At the PET-OMat-S (machine-learned potential) level, PdPtSr$_{4}$ (C2/m, monoclinic) (lattice parameters set to Ba$_{4}$PtPd values) shows a lowest zone-centre optic mode frequency (negative when imaginary) of 31.19 1/cm.

According to MACE-MPA-0 (machine-learned potential), MgLa3O (Pm-3m) has a G$_{VRH}$ of 27.58 GPa, an E$_{Hill}$ of 70.40 GPa, an elastic modulus C$_{11}$ of 83.19 GPa, an elastic modulus C$_{12}$ of 37.10 GPa, an elastic modulus C$_{44}$ of 31.09 GPa and a ν$_{H}$ of 0.276.

According to PBEsol+SOC, Ru$_{3}$NbTaW (P4mm, tetragonal) has a D(E) averaged from about 0.2 eV below to about 0.2 eV above E$_{F}$ of 0.870 states/eV per atom.

At the DSH level, CuAu-ordered AlCuS$_{2}$ shows a calculated band gap of 3.45 eV. When AlCuS2 (chalcopyrite, I-42d) is measured, the band gap is 3.5 eV (direct).

According to rSCAN, PtRuW$_{2}$ (Cmmm, orthorhombic) has a D(E) averaged from about 0.2 eV below to about 0.2 eV above E$_{F}$ of 0.534 states/eV per atom and a ⟨v$_{F}$⟩ of 5.749 10⁵ m/s.

According to DFT-PBEsol, Ga$_{3}$Ru$_{2}$ (I4/mmm, tetragonal) has a room-temperature resistivity of 22.7 μΩ·cm.

At the DFT-PBEsol level, HgSbO$_{2}$I (P2$_{1}$/m, monoclinic) shows an incompressibility of 24 GPa.

According to DFT-PBEsol, HfTiC2 (Pmmn) has an incompressibility of 254 GPa.